Computed values

According to DFT-PBE, Ta$_3$Sn (Pm$\bar{3}$n) has a density of states within about 0.2 eV of the Fermi energy of 1.160 states/eV per atom.
At the DFT-PBE level, Be (beryllium) (P6$_3$/mmc) shows a density of states within about 0.2 eV of the Fermi energy of 0.075 states/eV per atom, a direction-averaged ω$_p$ of 5.811 eV, a Drude plasma frequency for light polarized in the basal plane of 6.194 eV, a c-axis Drude plasma frequency of 4.956 eV, a ρ × λ (directional average) of 18.39 10⁻¹⁶ Ω m² and a product of resistivity and electron mean free path in the ab plane of 16.61 10⁻¹⁶ Ω m².
At the DFT-PBE level, β-brass (CuZn) shows a density of states within about 0.2 eV of the Fermi energy of 0.253 states/eV per atom, a Fermi-surface average of v$_F$ of 13.45 10⁵ m/s, a polycrystalline shear modulus in the Voigt-Reuss-Hill approximation of 32.96 GPa, a polycrystalline Young's modulus (Hill) of 90.16 GPa, a C$_{11}$ of 121.8 GPa and a C$_{12}$ of 109.8 GPa. When it is measured, the shear modulus is 36.9 GPa (298 K, Hill average of single-crystal elastic constants, ultrasonic), the C11 is 127.9 GPa (beta-brass, single crystal, 298 K, ultrasonic pulsing) and the C12 is 109.1 GPa (beta-brass, single crystal, 298 K, ultrasonic pulsing). When CuZn (bcc) is measured, the Young's modulus is 98.067 GPa (polycrystal).
According to DFT (LDA), gamma-TiCu ((001)-plane biaxial strain: +3%) has a density of states within about 0.2 eV of the Fermi energy of 0.615 states/eV per atom and a Fermi-surface average of v$_F$ of 3.716 10⁵ m/s.